Simulation summary

| formula | space group | case | method | remark | surface energy [J/m^2] |
|---|---|---|---|---|---|
| BiSr4Br5(100) | C2/m, #12 | 9.2 Å film | LDA | doubtful: it includes the strain energy of another functional's geometry | 0.19 |
| CoRh5(10-10) | P-3m1, #164 | 9.2 Å film | r²SCAN | - | 2.47 |
| ordered Zr0.2Ti0.8(110) | I4/m, #87 | 13.9 Å film | EAM (force field) | - | 1.53 |
| PdKH(100) | Cmcm, #63 | 8.2 Å film | HSE | - | 0.31 |
| PdCo4Fe5(101) | P4/m, #83 | 10.4 Å film | r²SCAN+rVV10 | doubtful: it includes the strain energy of another functional's geometry | 2.85 |
| MgYRh | P-62m | (10-10) surface, 6.3 Å film | GGA-PBEsol | - | 1.31 |
| CuMoTi2(110) | P4/mmm, #123 | 4.5 Å film | LDA | doubtful: it includes the strain energy of another functional's geometry | 2.39 |
| Ru5TiSi4(101) | P4/mmm, #123 | 11.5 Å film | r²SCAN | - | 2.66 |
| GaAgSr2(010) | Amm2, #38 | 9.1 Å film | BLYP | doubtful: it includes the strain energy of another functional's geometry | 0.58 |
| Zn4AgSr5(101) | P4/mmm, #123 | 7.5 Å film | optPBE-vdW | doubtful: it includes the strain energy of another functional's geometry | 0.72 |
| GaLiO2(110) | I-42d, #122 | 9.5 Å film | r²SCAN+D3(BJ)-ATM | - | 1.58 |
| Mo2WGe6(010) | Immm, #71 | 12.3 Å film | HSE | doubtful: it includes the strain energy of another functional's geometry | 1.82 |
| Sc2Y2CSb2(100) | I4/mmm, #139 | 8.9 Å film | HSE | doubtful: it includes the strain energy of another functional's geometry | 1.08 |
| NbRbCl6(11-20) | R-3m, #166 | 9.6 Å film | HSE | - | 0.01 |
| NaK2SbO4(100) | I-4, #82 | 6.1 Å film | GGA-PBEsol | - | 0.29 |
| TiSi2-type Al2Ru(001) | - | 8.8 Å film | LDA | doubtful: it includes the strain energy of another functional's geometry | 2.32 |